First-principles data

We ran RPBE//rev-vdW-DF2 on the reaction C2H2* → 2 CH* on Al-terminated Ni2Al3(10-11) (remark: not checked against measurements) and found that its reaction energy for separately adsorbed reactants and products is -1.43 eV.
When the reaction Co(EtCp)2* → Co(cyclo[C(CHCH3)CHCHCHCH])(EtCp)* + H* on Co/Si-terminated CoSi2(110) is calculated with r2SCAN+rVV10//rev-vdW-DF2 (remark: this method puts whole depositions too far uphill), the reaction energy for separately adsorbed reactants and products is -0.15 eV.
When the splitting of adsorbed SiHF2 into adsorbed SiF2 and one hydrogen adatom on the silicon-terminated (210) face of HfSi (axis lengths b < c < a) is calculated with rev-vdW-DF2 (remark: not checked against measurements), the reaction energy for separately adsorbed reactants and products is 0.07 eV.
When the reaction Ti-O + NH3 → Ti-NH2 + H-O of one molecule with one Ti-O bond in a-SrTiO3 (at one 1.83 Å bond picked as typical, with the attacked Ti bonded to 5 O, and the leaving O to 2 Ti and 2 Sr at angles of 90°, 94° and 129° to the bond) is calculated with PBE0-D3(BJ) on r2SCAN+rVV10 geometries (remark: the same calculation in r2SCAN+rVV10 missed its lab check on reaction energies; a learned potential made the glass; other bonds change too; the search is unsure in glasses with a metal; the attacked bond doesn't fully break), the ΔEr with respect to the isolated gas molecule and the empty glass host (exothermic if < 0) is 0.96 eV.
When the reaction Cu(CH3CH(CH2)CH3)* → Cu(CH3C(CH2)CH3)* + H* on Al/Cu-terminated θ-CuAl2(101) is calculated with RPBE//rev-vdW-DF2 (remark: this method puts whole depositions too far uphill; a bond is so stretched that an adsorbate may be little more than its pieces), the reaction energy for separately adsorbed reactants and products is 0.06 eV.
We ran rev-vdW-DF2 on the reaction Ir(cod)(Cp)* + O* → Ir(cod)* + cyclo[CH(O)CHCHCHCH]* on Ir(100) (cod: 1,5-cyclooctadiene) (remark: this method puts whole depositions too far uphill) and found that its reaction energy for separately adsorbed reactants and products is -3.19 eV.
When Si3H8* → SiH3SiHSiH3* + H* on Ni/Si-terminated NiSi(111) with 1.7 preadsorbed CH2CHCH2 per nm² (1.16 nm² cell) is calculated with r2SCAN+rVV10//rev-vdW-DF2 (remark: not checked against measurements), the reaction energy for separately adsorbed reactants and products is -1.51 eV.
When the ligand transfer F* + SiF2Cl2 → Cl* + SiF3Cl, which hands Cl to a top La atom (originally bonded to 9 F) on LaF3(0001) (1.33 nm² cell) is calculated with r2SCAN+rVV10 (remark: not checked against measurements; other bonds change too), the reaction energy ΔE = E(separated products) − E(separated reactants) is -0.71 eV, the energy change from the separated reactants to the products as adsorbed, desorption not included is -1.26 eV and the product desorption energy is 0.55 eV.
When SiH3CH3(ads) → SiH2CH3(ads) + H(ads) on NiSi2(111) (Si termination, Ni precoverage 15.6 nm⁻²) (1.15 nm² cell) is calculated with r2SCAN+rVV10//rev-vdW-DF2 (remark: not checked against measurements), the reaction energy for separately adsorbed reactants and products is -0.28 eV.
We ran r2SCAN+rVV10 on the reaction Si-O + CH3OH → Si-OCH3 + H-O of one molecule with one Si-O bond in amorphous SiOCN with 11% H (modelled as Si40O40N18C10H14) (at one 1.63 Å bond picked for a low transition state, with the attacked Si bonded to 4 O, and the leaving O to 2 Si at an angle of 156° to the bond) (remark: this method missed its lab check on reaction energies; the glass is a bond-switching model) and found that its ΔEr with respect to the isolated gas molecule and the empty glass host (exothermic if < 0) is -0.89 eV.
We ran RPBE//rev-vdW-DF2 on the reaction Ru(PhEt)(chd)* + O* → Ru(cyclo[CH2CHCHCHCHCH])(PhEt)* + OH* on Ru(10-11) (PhEt: ethylbenzene, chd: 1,3-cyclohexadiene) (remark: this method puts whole depositions too far uphill; an adsorbed state has a lower form, perhaps behind a barrier; an adsorbate's ring lies on the surface, and has nearly left its metal) and found that its reaction energy for separately adsorbed reactants and products is -1.56 eV.
When the reaction AlH(hfac)* → Al(hfac)* + H* on Cu(111) (hfac: hexafluoroacetylacetonate) is calculated with optB88-vdW//rev-vdW-DF2 (remark: this method puts whole depositions too far uphill), the reaction energy for separately adsorbed reactants and products is 0.01 eV.
When the etch step *CoF + *F → CoF2(g) (the Co is an adatom, and takes F from the terrace) on (0001) surface of cobalt carrying 10.7 F per nm² on the terrace (0.84 nm² cell) is calculated with RPBE//r2SCAN+rVV10 (remark: not checked against measurements; its electronic state is in doubt; the open-shell product is less sure), the ΔE_rxn including desorption of the products is 0.33 eV, the product desorption energy is 0.60 eV and the product desorption energy from the most stable adsorption geometry found is 0.88 eV.
When Al(iPr-amd)(CH3)* → Al(CH3)* + iPr-amd* over Al-terminated NiAl(100) (iPr-amd: N,N'-diisopropylacetamidinate) is calculated with RPBE//rev-vdW-DF2 (remark: this method puts whole depositions too far uphill), the reaction energy for separately adsorbed reactants and products is -1.18 eV.
We ran RPBE//r2SCAN+rVV10 on the ligand transfer F* + Hhfac → hfac* + HF, which hands hfac to a top Si atom (originally bonded to 3 N and 1 F) on (0001) face of beta-Si3N4 bearing 6.0 fluorine atoms and 6.0 NH per square nanometer (1.50 nm² cell) (remark: not checked against measurements; the product has a lower form) and found that its reaction energy ΔE = E(separated products) − E(separated reactants) is 1.81 eV and its product desorption energy is 0.15 eV.
We ran optB88-vdW//rev-vdW-DF2 on CH3CH2CH2CH* dissociation to CH3CH2CH2C* and H* on Mo/Si-terminated t-MoSi2(110) (remark: not checked against measurements) and found that its reaction energy for separately adsorbed reactants and products is -0.48 eV.
When the reaction CH3OH* + O* → CH3O* + OH* on Mo(110) precovered with 10.7 O per nm² (1.12 nm² cell) is calculated with optB88-vdW//rev-vdW-DF2 (remark: not checked against measurements; the layer rearranges into a lower form than its reference; the layer has a lower arrangement that the search missed), the reaction energy for separately adsorbed reactants and products is -0.79 eV.
When the reaction Ti(N(CH3)2)2Cl2* → Ti(N(CH3)2)Cl2* + N(CH3)2* on Si/Ti-terminated C54-TiSi2(131) (axes a < b < c) is calculated with r2SCAN+rVV10//rev-vdW-DF2 (remark: this method puts whole depositions too far uphill), the reaction energy for separately adsorbed reactants and products is -0.79 eV.
We ran r2SCAN on r2SCAN+rVV10 geometries on the reaction In-O + NH3 → In-NH2 + H-O of one molecule with one In-O bond in a-InGaZnO4 (at one 2.19 Å bond picked as typical, with the attacked In bonded to 6 O, and the leaving O to 4 In at angles of 108°, 112° and 139° to the bond) (remark: the same calculation in r2SCAN+rVV10 missed its lab check on reaction energies; a learned potential made the glass; other bonds change too; the search is unsure in glasses with a metal; the attacked bond doesn't fully break) and found that its ΔEr with respect to the isolated gas molecule and the empty glass host (exothermic if < 0) is 1.96 eV.
We ran HSE06-D3(BJ)//r2SCAN+rVV10 on the etch step (*O)SiF3 + HF(g) → *OH + SiF4(g) (HF breaking the last Si-O back bond, with a neighbouring group of the surface as the proton's relay; once the site has reacted with 2 HF; the site also has a dative bond to *NH2) on a-Si2N2O with coverages of 1.7 nm⁻² for NH2, 3.4 nm⁻² for OH and 3.4 nm⁻² for NH (at the Si that starts bonded to F at 1.64, F at 1.64, F at 1.67, N at 1.74 and O at 1.77 Å, whose 1.77 Å bond breaks, 1.18 nm² cell) (remark: not checked against measurements; its edge-sharing tetrahedra may be unusually reactive; one patch of a glass that a learned potential made; one site of one small amorphous model; other bonds change too; the reference surface relaxed to a lower form; the surface is metastable, as it has a lower form) and found that its reaction energy ΔEr (free reactants → free products) is -0.16 eV and its energy of reaction from infinitely separated reactants to surface-bound products prior to desorption is -0.44 eV.
We ran rev-vdW-DF2//r2SCAN+rVV10 on the etch step *RuF3 + *F → RuF4(g) (the Ru is an adatom, and takes F from the terrace) on RuAl(110) surface carrying 4.0 F atoms per nm² on its terrace (1.00 nm² cell) (remark: not checked against measurements; its electronic state is in doubt; r2SCAN+rVV10's magnetism here may be an artefact; the open-shell product is less sure) and found that its ΔE_rxn including desorption of the products is 5.66 eV and its product desorption energy is 4.61 eV.
When the reaction SiH2Cl2* → SiH2Cl* + Cl* on Si-terminated tetragonal WSi2(112) precovered with 18.5 W per nm² (1.24 nm² cell) is calculated with r2SCAN+rVV10//rev-vdW-DF2 (remark: not checked against measurements; the surface itself rearranges; an adsorbed state may be short-lived; it may split as it lands; the layer is metastable), the reaction energy for separately adsorbed reactants and products is -1.26 eV.
When the etch step (*O)SiF3 + H(g) → *O• + SiHF3(g) (H• breaking the last Si-O back bond, from the Si side; once the site has reacted with 2 HF) on amorphous SiO2 with 4.1 F per nm² (at a site where one Si atom starts bonded to F at 1.56, F at 1.57, F at 1.57, O at 1.60 Å, 1.45 nm² cell) is calculated with ωB97M-V//r2SCAN+rVV10 (remark: not checked against measurements; one patch of a glass that a learned potential made; one site of one small amorphous model; other bonds change too; the surface is metastable, as it has a lower form), the reaction energy ΔE = E(separated products) − E(separated reactants) is 2.27 eV, the energy change from the separated reactants to the products as adsorbed, desorption not included is 1.77 eV and the product desorption energy is 0.50 eV.
We ran HSE06-D3(BJ)//r2SCAN+rVV10 on the reaction In(CH3)3(g) + H* → In(CH3)2* + CH4(g) (exchange with a surface group; the molecule's C atom bonds to the surface group's H atom, and the rest of the molecule stays on the surface) at a surface In atom on H-covered InN(0001) (H on three top atoms in four, 1.30 nm² cell) (remark: not checked against measurements; a carrier lies partly on the slab's underside; its electronic state is in doubt; other bonds change too; the product isn't quite the equation's) and found that its net reaction energy including product desorption, from separated reactants to separated products is -1.70 eV, its E_rxn with the gaseous product still adsorbed, relative to the separated reactants is -1.92 eV and its desorption energy of the gaseous product is 0.22 eV.
We ran RPBE//rev-vdW-DF2 on the reaction Zr(CH3)Cp2Cl* → ZrCp2Cl* + CH3* on Al-terminated D023-ZrAl3(110) (remark: this method puts whole depositions too far uphill) and found that its reaction energy for separately adsorbed reactants and products is -0.43 eV.
We ran RPBE//rev-vdW-DF2 on the reaction Cu(P(CH3)3)(acac)* → Cu(P(CH3)3)* + acac* on Al/Cu-terminated η2-CuAl(001) (axes b < c < a) (acac: acetylacetonate) (remark: this method puts whole depositions too far uphill) and found that its reaction energy for separately adsorbed reactants and products is -0.96 eV.
We ran r2SCAN+rVV10//rev-vdW-DF2 on the reaction Ta(NH2)Cp2* → TaCp2(NH)* + H* on N-terminated ε-TaN(10-11) (remark: this method puts whole depositions too far uphill) and found that its reaction energy for separately adsorbed reactants and products is -1.60 eV.
We ran rev-vdW-DF2 on the step in which adsorbed RhCl(CO)2 and adsorbed O react to give adsorbed RhCl(CO) and adsorbed CO2 on Rh(100) (remark: this method puts whole depositions too far uphill) and found that its reaction energy for separately adsorbed reactants and products is 0.33 eV.
We ran PBE0-D3(BJ) on r2SCAN+rVV10 geometries on the reaction Sn-O + HBr → Sn-Br + H-O of one molecule with one Sn-O bond in amorphous SnO2 (at one 1.93 Å bond picked for a low transition state, with the attacked Sn bonded to 5 O, and the leaving O to 2 Sn at an angle of 128° to the bond) (remark: the same calculation in r2SCAN+rVV10 missed its lab check on reaction energies; a learned potential made the glass; the search is unsure in glasses with a metal; the molecule falls apart with no barrier; the attacked bond doesn't fully break) and found that its ΔEr with respect to the isolated gas molecule and the empty glass host (exothermic if < 0) is -0.02 eV.
We ran optB88-vdW//rev-vdW-DF2 on the surface reaction SiH3CH3(ad) → CH3(ad) + SiH3(ad) on Si-terminated Mo3Si(110) after deposition of 8.9 Si atoms/nm² (1.35 nm² cell) (remark: not checked against measurements) and found that its reaction energy for separately adsorbed reactants and products is -0.86 eV.
When O2* dissociation into 2 O* on the Hf/N-terminated HfN(100) surface is calculated with RPBE//rev-vdW-DF2 (remark: not checked against measurements), the reaction energy for separately adsorbed reactants and products is -3.43 eV.
We ran r2SCAN+rVV10 on the reaction Hf-O + H2 → Hf-H + H-O of one molecule with one Hf-O bond in a-HfAl2O5 (mean over 3 typical bonds) (remark: this method missed its lab check on reaction energies; a learned potential made the glass; the search is unsure in glasses with a metal; at some sites the attacked bond doesn't fully break) and found that its ΔEr with respect to the isolated gas molecule and the empty glass host (exothermic if < 0) is 1.93 eV.